compound, space group, system, method, calculated band gap [eV], experiment
tantalum nitride TaN, "I41md, tetragonal", +1.6% (001) biaxial strain, HSEsol, 1.05, "unstrained TaN (ε, hexagonal B35): band gap = 0 eV (a metal, no gap)"